DFT results

## a-InGaZnO4 (cooling rate 270 K/ps), Zn atom (bonded to 4 O at 1.93 to 2.12 Å), defect-free, melt-quenched sample 1
r2SCAN with semicore states results
remark: such values missed their lab check; a learned potential made the glass
zinc-67 quadrupolar coupling C_Q: 22.2 MHz